Simulation summary

1. α-cristobalite SiO2(101) with 4.9 NH2 per nm², etch step (*O)2Si(OH)2 + H2O(g) + H2O(g) → (*O)Si(OH)3 + *OH + H2O(g) (H2O breaking the Si-O back bond, with a second H2O as the proton's relay; once the site has reacted with 1 H2O), 1.63 nm² cell: HSE06-D3(BJ)//r2SCAN+rVV10 (remark: the surface is metastable, as it has a lower form) lowest unoccupied level of the slab (after the step, with any gaseous product gone, relative to vacuum) -0.94 eV